{"formula": "GdSi (gadolinium monosilicide)", "sg": "#62", "case": "(010)-oriented surface, 7.7 Å thick film", "xc": "PBEsol+U", "N(E) within ~0.2 eV of E_F [states/eV per atom]": 0.548, "spin polarization near E_F [%]": 18.32, "maximum local spin moment [μB]": 7.022}
{"formula": "TaNbIn", "sg": "#107", "case": "(100)-oriented surface, 5.2 Å thick film", "xc": "r2SCAN+rVV10+SOC", "N(E) within ~0.2 eV of E_F [states/eV per atom]": 0.897}
{"formula": "PtNiS4", "sg": "P2/m", "xc": "r2SCAN+D3(BJ)", "N(E) within ~0.2 eV of E_F [states/eV per atom]": 0.270}
{"formula": "IrGe", "sg": "#62", "case": "(110)-oriented surface, 4.5 Å thick film", "xc": "PBEsol", "N(E) within ~0.2 eV of E_F [states/eV per atom]": 0.780}
{"formula": "LiPdH", "sg": "#123", "case": "(110)-oriented surface, 15.6 Å thick film", "xc": "WC", "N(E) within ~0.2 eV of E_F [states/eV per atom]": 0.153}
{"formula": "Fe3Pt4Ni2", "sg": "#12", "case": "(001)-oriented surface, 7.6 Å thick film", "xc": "r2SCAN+rVV10", "N(E) within ~0.2 eV of E_F [states/eV per atom]": 0.671, "spin polarization near E_F [%]": -58.77, "maximum local spin moment [μB]": 3.482}
{"formula": "Zr5C2N3", "sg": "#139", "case": "(110)-oriented surface, 9.2 Å thick film", "xc": "HSE06", "N(E) within ~0.2 eV of E_F [states/eV per atom]": 0.172}
{"formula": "Co5InAl4", "sg": "#123", "case": "(110)-oriented surface, 8.0 Å thick film", "xc": "BEEF-vdW", "N(E) within ~0.2 eV of E_F [states/eV per atom]": 0.817}
{"formula": "SrNiCuSi", "sg": "#187", "case": "(11-20)-oriented surface, 8.1 Å thick film", "xc": "GAM", "N(E) within ~0.2 eV of E_F [states/eV per atom]": 0.686}
{"formula": "La2Sb", "sg": "#62", "case": "(001)-oriented surface, 21.0 Å thick film", "xc": "HSE06", "N(E) within ~0.2 eV of E_F [states/eV per atom]": 0.884}
{"formula": "NbPdSi", "sg": "P-62m", "xc": "r²SCAN", "N(E) within ~0.2 eV of E_F [states/eV per atom]": 0.818}
{"formula": "NpAsS", "sg": "#129", "case": "(100)-oriented surface, 7.6 Å thick film", "xc": "SOGGA", "N(E) within ~0.2 eV of E_F [states/eV per atom]": 2.008, "spin polarization near E_F [%]": 86.45, "maximum local spin moment [μB]": 3.784}